Simulation summary

formula  space group  system  theory  remark  result
tetragonal MoZrC2  #123  -  MACE-MPA-0 (machine-learned potential)  -  lowest optical phonon at the zone centre (negative if imaginary) -109.5 cm⁻¹
rhombohedral Bi2Ni2TiMg  #160  under biaxial strain of +1% in the (0001) plane  PBEsol  -  energy relative to the unstrained cell 1.989 meV/atom; mean in-plane stress, positive in tension 1.798 GPa
orthorhombic WTaO5  #38  under biaxial strain of +1.5% in the (100) plane  PBEsol  -  longest distance from O to its first shell of neighbours 2.155 Å; strain normal to the (100) plane -0.163 %
orthorhombic NiPtCo2Fe4  #38  -  PET-OMat-S (machine-learned potential)  without LO-TO splitting  highest zone-center phonon frequency 272 cm⁻¹
monoclinic Ta3Si3C5  #8  under biaxial strain of +1% in the (001) plane  PBEsol  -  lattice constant a 4.581 Å; lattice constant b 10.12 Å; lattice constant c 5.483 Å; density 9.746 g/cm³; mean distance to the nearest neighbour 1.934 Å; shortest distance from Si to its first shell of neighbours 1.813 Å
hexagonal Ag2Ba2CSe  #187  at 0.5 GPa  PET-MAD-S 1.6 (machine-learned potential)  -  volume 25.2 Å³ per atom
monoclinic NbTa3N4O4  #8  under biaxial strain of +2% in the (001) plane  vdW-DF-C09  -  energy relative to the unstrained cell 15.38 meV/atom; mean in-plane stress, positive in tension 8.925 GPa
rhombohedral In2PSb  #160  -  r2SCAN  -  formation energy -0.24 eV per atom